First-principles data

## m-ZrO2(-111) (bare, then O exchanged for 2 Br, 5.3/nm²), recoil ejection of ZrBr2 from the surface, kick along the outward normal to the group ZrBr2 as a whole, which has 2 Zr-O and 2 Zr-Br bonds to the surface and whose Zr lies 1.93 Å below the highest atom, 1.33 nm² cell at 0 K
DFT-r2SCAN results
mean Bader charge ⟨q_O⟩ of its bonding partners before the recoil: -1.29 e